Relaxed structures from a DFT study of interstitial O at the metastable form of the coincidence interface of tetragonal MoSi2(110) with O-terminated α-quartz SiO2(0001)

They can include metastable forms and reference structures, such as a clean host or a free molecule. Learned potentials proposed many of the starting structures, and made any amorphous part.

A slab (Mo47O85Si129, net moment 3.6 μB), relaxed in r2SCAN with the first 48 atoms held:
261
Lattice="13.5521 0 0 6.7438 11.755 0 0 0 35.91" pbc="T T F"
Si 11.629 4.915 14.984
Si 16.412 6.561 15.229
Si 6.897 3.696 15.343
Si 12.889 10.057 15.307
Si 10.749 0.169 15.443
Si 2.037 1.526 15.464
O 11.441 3.391 15.498
Si 7.869 8.209 15.552
O 16.243 5.187 16.089
O 13.506 8.804 16.125
O 2.252 0.127 16.235
O 16.265 7.817 16.206
O 7.321 2.45 16.288
O 6.627 4.956 16.338
O 11.479 5.898 16.261
O 17.121 10.687 16.451
O 12.354 11.065 16.483
O 11.217 1.247 16.599
O 8.364 7.029 16.608
O 7.086 9.258 16.568
O 1.825 2.641 16.655
Si 11.406 2.902 17.094
Si 16.162 5.183 17.779
Si 13.852 8.949 17.808
Si 11.579 5.293 17.901
Si 15.999 10.393 17.863
Si 7.041 2.45 17.971
Si 7.023 5.032 18.02
Si 9.335 6.453 18.048
Si 6.999 10.368 17.986
Si 11.564 10.442 18.001
Si 2.583 2.683 18.193
Mo 13.804 3.891 18.23
Mo 16.165 7.792 18.203
Mo 9.335 11.605 18.162
Mo 18.325 11.553 18.248
Mo 4.813 3.811 18.348
Mo 9.316 3.824 18.268
Si 13.864 6.447 18.31
Mo 7.016 7.773 18.266
Mo 11.55 7.816 18.341
Mo 13.792 11.643 18.301
Si 9.194 1.23 18.445
Si 4.851 1.255 18.372
Si 4.839 6.353 18.38
Si 9.421 9.106 18.389
Si 18.327 9.046 18.489
Si 13.203 1.589 18.633
O 3.88 2.505 6.498
O 10.234 9.237 6.722
O 4.843 1.269 6.784
O 8.735 5.082 6.783
O 5.328 7.553 6.795
O 12.907 1.065 6.859
O 15.031 11.204 6.994
O 15.057 5.23 7.104
O 7.733 10.996 7.83
Si 4.48 2.304 7.988
O 8.229 6.04 7.981
O 17.54 9.389 7.968
Si 13.518 0.51 8.24
Si 9.958 9.831 8.201
O 15.639 4.26 8.252
Si 9.05 4.678 8.317
Si 5.042 8.121 8.279
O 9.096 11.271 8.269
O 16.184 9.049 8.383
Si 15.352 10.522 8.404
O 5.631 3.257 8.569
Si 14.587 5.442 8.642
O 10.535 4.72 8.891
O 6.375 8.696 8.984
O 9.103 8.715 9.007
O 11.323 10.264 8.962
O 12.275 0.006 9.147
O 14.4 1.547 9.117
O 8.246 3.497 9.056
O 13.098 5.119 9.1
O 3.598 1.773 9.208
O 14.001 10.099 9.203
O 4.31 7.107 9.308
O 16.294 11.525 9.266
O 15.154 6.665 9.517
Si 6.759 3.429 9.706
Si 7.728 8.613 9.85
Si 11.73 4.973 9.938
Si 2.188 1.685 9.991
Si 12.582 10.151 9.962
Si 17.694 11.65 10.051
Si 16.59 6.886 10.261
O 6.503 4.805 10.513
O 7.719 7.202 10.639
O 6.717 2.167 10.705
O 2.064 3.097 10.773
O 11.417 6.327 10.764
O 12.418 8.803 10.839
O 10.794 1.249 10.924
O 11.86 3.713 10.941
O 7.768 9.831 10.925
O 3.318 5.495 11.049
O 17.887 10.364 11.033
O 12.56 11.429 10.964
O 2.282 0.475 11.071
O 16.436 8.121 11.304
Si 7.166 5.936 11.453
Si 6.374 0.977 11.726
Si 11.921 7.544 11.7
Si 11.227 2.505 11.811
Si 2.562 4.26 11.754
Si 8.366 10.992 11.862
Si 17.18 9.344 12.06
O 8.472 5.297 12.173
O 14.734 4.814 12.391
O 7.762 0.603 12.495
O 6.014 6.388 12.494
O 9.908 3.071 12.575
O 13.176 7.02 12.579
O 10.684 8.014 12.656
O 7.104 11.533 12.726
O 5.236 1.489 12.77
O 3.619 3.656 12.812
O 9.53 10.406 12.838
O 12.354 1.989 12.863
O 16.081 10.186 12.914
O 18.323 8.71 13.033
Si 9.235 4.379 13.247
Si 14.056 5.913 13.349
Si 5.429 7.358 13.64
Si 15.216 11.385 13.56
Si 13.137 0.826 13.657
Si 4.445 2.578 13.665
Si 10.252 9.216 13.651
O 10.44 5.234 13.93
O 15.244 6.667 14.123
O 13.087 5.095 14.349
O 8.139 3.957 14.356
O 11.607 9.699 14.395
O 9.471 0.506 14.526
O 4.319 6.571 14.508
O 14.038 10.762 14.459
O 18.806 11.71 14.535
O 14.227 1.551 14.611
O 3.371 1.828 14.619
O 5.531 3.379 14.558
O 6.722 7.722 14.56
O 9.173 8.722 14.779
Mo 1.443 1.855 20.421
Si 8.216 3.175 20.432
Si 12.689 3.278 20.45
Si 10.449 4.475 20.375
Si 14.954 4.5 20.421
Si 14.997 7.119 20.444
Si 12.706 8.431 20.44
Si 8.195 11.011 20.418
Si 12.713 10.994 20.434
Si 17.189 11.008 20.417
Si 3.675 0.537 20.474
Si 8.175 0.525 20.537
Mo 10.475 1.848 20.52
Mo 5.932 1.86 20.545
Si 3.692 3.2 20.492
Si 5.944 4.451 20.457
Mo 3.68 5.804 20.536
Mo 8.198 5.799 20.472
Mo 12.716 5.815 20.487
Si 5.954 7.089 20.5
Si 10.465 7.106 20.466
Si 8.158 8.386 20.46
Si 17.176 8.395 20.546
Mo 5.941 9.702 20.542
Mo 14.968 9.703 20.544
Si 12.712 0.45 20.597
Mo 10.43 9.721 20.553
Si 4.828 1.218 22.726
Si 9.356 1.222 22.724
Si 13.865 1.235 22.736
Si 2.544 2.523 22.718
Mo 9.334 3.824 22.739
Mo 13.849 3.821 22.721
Si 7.076 5.136 22.71
Si 11.589 5.144 22.715
Si 16.103 5.139 22.746
Si 4.792 6.432 22.731
Si 9.309 6.43 22.698
Si 13.827 6.451 22.698
Mo 11.581 7.752 22.744
Si 9.324 9.056 22.728
Si 13.841 9.064 22.732
Si 18.358 9.057 22.744
Si 7.071 2.517 22.756
Si 11.581 2.524 22.766
Mo 4.809 3.825 22.759
Mo 7.059 7.741 22.764
Mo 16.095 7.74 22.774
Si 7.058 10.346 22.764
Si 11.58 10.357 22.767
Si 16.071 10.351 22.751
Mo 9.292 11.683 22.753
Mo 13.822 11.674 22.783
Mo 18.339 11.669 22.767
Si 3.675 0.533 24.982
Si 12.704 0.542 25.005
Si 8.206 0.567 25.043
Mo 1.431 1.878 24.985
Mo 5.944 1.872 25.027
Si 3.695 3.177 25.049
Si 8.224 3.185 24.995
Si 5.917 4.456 25.002
Si 10.447 4.481 25.006
Si 14.972 4.494 24.983
Mo 3.68 5.78 25.002
Mo 8.196 5.779 24.981
Mo 12.717 5.791 24.96
Si 5.931 7.085 25.023
Si 10.49 7.112 24.952
Si 14.962 7.138 25.005
Si 8.174 8.383 25.009
Si 17.225 8.407 25
Mo 5.923 9.7 24.99
Mo 10.438 9.695 24.991
Mo 14.964 9.722 24.998
Si 8.175 10.996 25.026
Si 17.213 11.013 25.034
Mo 10.478 1.886 25.054
Si 12.696 3.178 25.083
Si 12.729 8.425 25.09
Si 12.719 10.999 25.066
Si 13.779 1.407 27.119
Si 9.291 6.586 27.095
Si 4.759 1.067 27.227
Si 2.587 2.316 27.233
Si 7.133 2.541 27.211
Mo 9.393 3.867 27.229
Mo 13.938 3.897 27.201
Si 11.749 5.036 27.173
Si 7.02 5.063 27.194
Si 13.833 6.503 27.21
Mo 7.053 7.66 27.194
Mo 11.566 7.718 27.232
Mo 16.051 7.827 27.205
Si 16.03 10.42 27.249
Mo 9.229 11.597 27.198
Mo 18.363 11.694 27.205
Mo 4.804 3.741 27.294
Si 16.123 5.347 27.254
Si 4.768 6.434 27.297
Si 18.359 9.02 27.276
Si 9.33 9.051 27.278
Si 7.019 10.146 27.255
Si 11.528 10.293 27.289
Mo 13.797 11.684 27.255
Si 9.376 1.248 27.369
Mo 11.564 2.513 27.721
Mo 13.859 9.072 27.983
Si 0.371 0.005 28.925
Si 2.486 3.808 28.939
Si 10.505 5.903 29.001
Si 5.886 1.924 29.082
Si 8.13 5.948 29.098
Si 15.55 8.086 29.694
O 14.099 8.894 29.884

A slab (Mo47O84Si129, net moment 3.6 μB), relaxed in r2SCAN with the first 48 atoms held:
260
Lattice="13.5521 0 0 6.7438 11.755 0 0 0 35.91" pbc="T T F"
Si 11.629 4.915 14.984
Si 16.412 6.561 15.229
Si 6.897 3.696 15.343
Si 12.889 10.057 15.307
Si 10.749 0.169 15.443
Si 2.037 1.526 15.464
O 11.441 3.391 15.498
Si 7.869 8.209 15.552
O 16.243 5.187 16.089
O 13.506 8.804 16.125
O 2.252 0.127 16.235
O 16.265 7.817 16.206
O 7.321 2.45 16.288
O 6.627 4.956 16.338
O 11.479 5.898 16.261
O 17.121 10.687 16.451
O 12.354 11.065 16.483
O 11.217 1.247 16.599
O 8.364 7.029 16.608
O 7.086 9.258 16.568
O 1.825 2.641 16.655
Si 11.406 2.902 17.094
Si 16.162 5.183 17.779
Si 13.852 8.949 17.808
Si 11.579 5.293 17.901
Si 15.999 10.393 17.863
Si 7.041 2.45 17.971
Si 7.023 5.032 18.02
Si 9.335 6.453 18.048
Si 6.999 10.368 17.986
Si 11.564 10.442 18.001
Si 2.583 2.683 18.193
Mo 13.804 3.891 18.23
Mo 16.165 7.792 18.203
Mo 9.335 11.605 18.162
Mo 18.325 11.553 18.248
Mo 4.813 3.811 18.348
Mo 9.316 3.824 18.268
Si 13.864 6.447 18.31
Mo 7.016 7.773 18.266
Mo 11.55 7.816 18.341
Mo 13.792 11.643 18.301
Si 9.194 1.23 18.445
Si 4.851 1.255 18.372
Si 4.839 6.353 18.38
Si 9.421 9.106 18.389
Si 18.327 9.046 18.489
Si 13.203 1.589 18.633
O 3.877 2.508 6.5
O 10.236 9.239 6.721
O 4.841 1.271 6.782
O 8.738 5.075 6.781
O 5.329 7.555 6.795
O 12.908 1.065 6.858
O 15.032 11.207 6.994
O 15.056 5.229 7.103
O 7.734 10.996 7.83
Si 4.481 2.304 7.988
O 8.232 6.037 7.976
O 17.541 9.39 7.968
Si 13.519 0.511 8.239
O 15.642 4.261 8.25
Si 9.959 9.831 8.2
Si 9.052 4.675 8.316
Si 5.043 8.122 8.279
O 9.096 11.271 8.27
O 16.184 9.049 8.38
Si 15.353 10.523 8.402
O 5.633 3.256 8.569
Si 14.588 5.44 8.641
O 10.537 4.719 8.89
O 6.375 8.696 8.985
O 9.102 8.714 9.003
O 11.323 10.263 8.962
O 12.276 0.006 9.147
O 14.401 1.547 9.117
O 8.248 3.497 9.057
O 13.101 5.114 9.102
O 3.6 1.772 9.21
O 14.001 10.098 9.2
O 4.31 7.108 9.306
O 16.295 11.524 9.267
O 15.154 6.664 9.515
Si 6.76 3.43 9.707
Si 7.729 8.614 9.849
Si 11.731 4.972 9.938
Si 2.19 1.686 9.99
Si 12.584 10.151 9.961
Si 17.695 11.65 10.051
Si 16.59 6.887 10.26
O 6.505 4.807 10.511
O 7.721 7.204 10.64
O 6.717 2.17 10.707
O 2.065 3.1 10.769
O 11.42 6.328 10.762
O 12.421 8.804 10.84
O 10.794 1.249 10.924
O 11.86 3.713 10.943
O 7.772 9.834 10.922
O 17.889 10.365 11.034
O 12.562 11.431 10.962
O 2.283 0.479 11.074
O 3.319 5.498 11.051
O 16.435 8.123 11.302
Si 7.167 5.937 11.452
Si 6.375 0.977 11.726
Si 11.922 7.545 11.699
Si 11.226 2.505 11.812
Si 2.564 4.26 11.754
Si 8.367 10.994 11.862
Si 17.18 9.344 12.059
O 8.473 5.298 12.173
O 14.736 4.812 12.394
O 7.764 0.603 12.494
O 6.016 6.388 12.494
O 9.907 3.07 12.575
O 13.177 7.019 12.578
O 10.685 8.015 12.655
O 7.105 11.533 12.725
O 5.238 1.486 12.772
O 3.622 3.654 12.808
O 9.531 10.407 12.838
O 12.353 1.988 12.864
O 16.08 10.185 12.914
O 18.322 8.709 13.033
Si 9.235 4.379 13.247
Si 14.057 5.912 13.349
Si 5.429 7.357 13.64
Si 15.216 11.384 13.56
Si 13.136 0.825 13.658
Si 4.446 2.577 13.665
Si 10.252 9.216 13.65
O 10.44 5.233 13.93
O 15.244 6.668 14.124
O 13.087 5.095 14.349
O 8.138 3.957 14.356
O 11.606 9.698 14.395
O 9.471 0.506 14.526
O 4.319 6.57 14.508
O 14.037 10.762 14.458
O 18.806 11.709 14.536
O 14.227 1.551 14.611
O 3.371 1.829 14.618
O 5.531 3.379 14.558
O 6.721 7.722 14.561
O 9.173 8.721 14.778
Mo 1.443 1.855 20.421
Si 8.216 3.174 20.431
Si 12.688 3.278 20.449
Si 10.449 4.475 20.376
Si 14.953 4.5 20.42
Si 14.996 7.119 20.441
Si 12.706 8.432 20.441
Si 8.195 11.011 20.418
Si 12.713 10.993 20.433
Si 17.189 11.009 20.417
Si 3.675 0.537 20.475
Si 8.174 0.524 20.539
Mo 10.474 1.847 20.521
Mo 5.932 1.858 20.547
Si 3.692 3.2 20.49
Si 5.945 4.45 20.455
Mo 3.679 5.805 20.536
Mo 8.198 5.799 20.47
Mo 12.716 5.816 20.488
Si 5.953 7.089 20.498
Si 10.466 7.107 20.464
Si 8.159 8.386 20.459
Si 17.174 8.395 20.547
Mo 5.941 9.703 20.542
Mo 14.968 9.703 20.546
Si 12.711 0.45 20.598
Mo 10.431 9.722 20.555
Si 4.829 1.217 22.73
Si 9.355 1.223 22.727
Si 13.864 1.236 22.737
Si 2.543 2.523 22.715
Mo 9.334 3.824 22.737
Mo 13.847 3.82 22.718
Si 7.076 5.136 22.706
Si 11.589 5.146 22.72
Si 16.101 5.138 22.744
Si 4.792 6.431 22.727
Si 9.308 6.43 22.693
Si 13.827 6.45 22.7
Mo 11.581 7.753 22.746
Si 9.324 9.058 22.731
Si 13.842 9.066 22.739
Si 18.358 9.059 22.743
Si 16.071 10.35 22.748
Si 7.071 2.517 22.756
Si 11.581 2.525 22.765
Mo 4.809 3.824 22.753
Mo 7.059 7.743 22.76
Mo 16.093 7.745 22.777
Si 7.059 10.347 22.761
Si 11.579 10.359 22.771
Mo 9.291 11.685 22.754
Mo 13.826 11.668 22.79
Mo 18.338 11.669 22.771
Si 3.674 0.535 24.983
Si 12.701 0.544 25.006
Si 8.206 0.581 25.04
Mo 1.428 1.881 24.987
Mo 5.941 1.874 25.023
Si 3.692 3.178 25.041
Si 8.223 3.188 24.994
Si 5.917 4.455 24.995
Si 10.447 4.481 25.002
Si 14.97 4.495 24.981
Mo 3.682 5.773 24.988
Mo 8.194 5.779 24.974
Mo 12.716 5.789 24.961
Si 5.935 7.085 25.013
Si 10.482 7.111 24.95
Si 14.961 7.125 25.015
Si 8.173 8.384 25.003
Si 17.236 8.405 24.995
Mo 5.923 9.703 24.988
Mo 10.43 9.699 24.992
Mo 14.961 9.719 25.038
Si 8.172 10.999 25.027
Si 17.212 11.014 25.047
Mo 10.476 1.888 25.052
Si 12.693 3.181 25.084
Si 12.715 8.414 25.073
Si 12.71 11 25.09
Si 13.77 1.416 27.119
Si 9.284 6.572 27.097
Si 4.751 1.089 27.237
Si 2.583 2.322 27.228
Si 7.122 2.561 27.22
Mo 9.39 3.869 27.225
Mo 13.936 3.907 27.201
Si 11.748 5.04 27.173
Si 7.027 5.065 27.186
Si 16.129 5.335 27.25
Mo 7.056 7.655 27.188
Mo 11.545 7.7 27.229
Mo 16.131 7.8 27.171
Mo 9.222 11.602 27.202
Mo 18.358 11.706 27.213
Mo 4.797 3.757 27.276
Si 4.785 6.421 27.266
Si 13.853 6.515 27.267
Si 9.313 9.044 27.27
Si 18.378 9.019 27.268
Si 7.017 10.148 27.261
Si 11.47 10.312 27.346
Si 16.051 10.412 27.306
Mo 13.795 11.735 27.261
Si 9.375 1.261 27.366
Mo 11.563 2.522 27.733
Mo 13.781 9.132 27.654
Si 0.37 0.015 28.926
Si 2.482 3.797 28.945
Si 10.504 5.897 29.008
Si 5.881 1.93 29.094
Si 8.126 5.941 29.1
Si 15.348 8.727 29.36
